Crystal & Space group & Case & Theory & Work function Φ [eV] \\
\hline
TaHf$_2$VC$_4$ & R$\bar{3}$m & (11$\bar{2}$0) surface plane, t$_{film}$ = 6.3 Å & DFT-r2SCAN & 3.54 \\
Mo4BSi & P4/mcc & (101) surface, 7.4 Å film & DFT-r2SCAN & 4.27 \\
MoW$_2$Nb$_2$Ta & Cmmm & (010) surface plane, t$_{film}$ = 11.4 Å & DFT-HSE06 & 4.78 \\
Ba2PtSi & Amm2 & (010) surface, 7.5 Å film & DFT-PBEsol & 3.01 \\
BiIn$_2$Sr & - & slab model of the (100) surface, around 10 Å in thickness, indices relative to the ordered structure's axes & DFT-PBEsol & 3.47 \\
Ga$_2$RhSc$_3$ & P4/mmm & (110) surface plane, t$_{film}$ = 9.3 Å & DFT-PBEsol & 3.90 \\
InRh$_2$La$_2$ & P4/mbm & (100) surface plane, t$_{film}$ = 7.6 Å & r2SCAN+SOC & 2.19 \\
Ag$_2$Pd$_7$ & - & slab model of the (10$\bar{1}$1) surface, approximately 11 Å thick, {311} in cubic notation & DFT-HSE06 & 4.74 \\
L12 SnPt$_3$ & Pm$\bar{3}$m & (111) surface plane, t$_{film}$ = 11.6 Å & r2SCAN+SOC & 5.15 \\
Ba2MgAu & - & (110) film, about 8 Å thick (on the ordered crystal's own axes), with Ag for the outermost Au & DFT-PBEsol & 2.51 \\
GaCuTi$_4$N$_2$ & P$\bar{6}$m2 & (11$\bar{2}$0) surface plane, t$_{film}$ = 4.4 Å & DFT (LDA) & 3.61 \\
Ga$_2$Rh$_2$Sr & Fddd & (010) surface plane, t$_{film}$ = 5.2 Å & DFT-HSE06 & 3.90 \\